DFT results

DFT (PBE) predicts that TaNb3N4 [Pmm2] has a density of 9.777 g/cm^3, an average nearest-neighbor distance of 2.225 Å, a cell parameter a of 2.911 Å, a b-axis length of 2.913 Å, a lattice constant c of 10.33 Å and a ⟨d_NN⟩ (N site, 6-fold coordination) of 2.239 Å.
DFT (PBE) predicts that gold (Au) [I4/mmm] has a density of 18.22 g/cm^3, an average nearest-neighbor distance of 2.927 Å, a cell parameter a of 2.963 Å, a lattice constant c of 4.090 Å and a ⟨d_NN⟩ (Au site, 12-fold coordination) of 2.939 Å. As measured, Au (ccp, Fm-3m) has a density of 19.32 g/cm³ (293 K).
DFT (PBEsol) gives PdCo3Si8 [C2/m] a density of 5.337 g/cm^3, an average nearest-neighbor distance of 2.299 Å, a cell parameter a of 12.61 Å, a b-axis length of 3.785 Å, a lattice constant c of 6.689 Å and a lattice angle β of the conventional cell of 98.23 degrees.
DFT (PBEsol) predicts that IrAl2 [Fm-3m] has a density of 8.177 g/cm^3, an average nearest-neighbor distance of 2.532 Å, a cell parameter a of 5.848 Å and a ⟨d_NN⟩ (Ir site, 8-fold coordination) of 2.532 Å.